First-principles data

Calculations on AuIr2Si2 (I4/mmm) with HSE06 yield a DOS within ~0.4 eV of E_F of 0.149 states/eV per atom. Calculations on Mo3As2P (R32) with r²SCAN yield a DOS within ~0.4 eV of E_F of 0.430 states/eV per atom and an alloy formation enthalpy from the P-6m2 parent compounds MoP and MoAs of 17.25 meV atom⁻¹.